When the gas-phase reaction InBr3(OH2) → InBr3 + H2O is calculated with a collision-limit estimate on r²SCAN-D4//PBE0-D3(BJ) (remark: not checked against measurements), the log10 of an upper bound on the high-pressure rate constant in s⁻¹ at 200 °C is 8.3, the log10 of an upper bound on the high-pressure rate constant in s⁻¹ at 300 °C is 9.7 and the log10 of an upper bound on the high-pressure rate constant in s⁻¹ at 400 °C is 10.7.
We ran a collision-limit estimate on CCSD(T)//PBE0-D3(BJ) on the gas-phase reaction Sr(OEt)2 → Sr(OEt) + OEt (remark: not checked against measurements) and found that its log10 of an upper bound on the high-pressure rate constant in s⁻¹ at 200 °C is -24.4, its log10 of an upper bound on the high-pressure rate constant in s⁻¹ at 300 °C is -16.9 and its log10 of an upper bound on the high-pressure rate constant in s⁻¹ at 400 °C is -11.7.
When the gas-phase reaction AsF2 → AsF + F is calculated with a collision-limit estimate on ωB97M-V//PBE0-D3(BJ) (remark: not checked against measurements), the log10 of an upper bound on the high-pressure rate constant in s⁻¹ at 200 °C is -33.0, the log10 of an upper bound on the high-pressure rate constant in s⁻¹ at 300 °C is -24.4 and the log10 of an upper bound on the high-pressure rate constant in s⁻¹ at 400 °C is -18.4.
When the gas-phase reaction Mo(EtCp)2H2 → Mo(EtCp)2H + H is calculated with a collision-limit estimate on ωB97M-V//PBE0-D3(BJ) (remark: not checked against measurements), the log10 of an upper bound on the high-pressure rate constant in s⁻¹ at 200 °C is -13.3, the log10 of an upper bound on the high-pressure rate constant in s⁻¹ at 300 °C is -8.0 and the log10 of an upper bound on the high-pressure rate constant in s⁻¹ at 400 °C is -4.3.